rev-vdW-DF2//r²SCAN+rVV10 run on OH-terminated amorphous HfO2 (6.7 OH nm⁻²), reaction O-H* + ZnEt2 → O-ZnEt* + C2H6 (ZnEt2 = diethylzinc) at a full inhibitor layer of butanethiol (bound by BuSH + OH* → C4H9S* + H2O; 3.3 per nm²), less one molecule per cell,, 1.19 nm² cell (remark: not checked against measurements; one patch of a glass that a learned potential made) finished: apparent activation energy relative to the separated reactants = 0.01 eV, barrier height measured from the adsorbed state = 0.56 eV, change in transition-state energy due to the inhibitor (inhibited − uninhibited, most favorable site on each) = 0.19 eV, reaction energy before product desorption, relative to the separated reactants = -1.81 eV, ΔE_rxn (separated reactants → separated products) = -1.47 eV
transition-state theory on optB88-vdW//r²SCAN+rVV10 run on bare TiN(100) slab, reaction Mo(CO)6 → Mo(CO)5* + CO* at a full inhibitor layer of methanesulfonic acid (bound by MeSO3H → CH3SO3* + ½ H2; 5.6 per nm²), 1.78 nm² cell, gas at 10 Pa (remark: not checked against measurements; from a constrained structure, not a true saddle; its electronic state is in doubt; with estimated vibrations) finished: decadic logarithm of the rate coefficient in s⁻¹ for reaction out of the adsorbed state at 250 °C = -57.2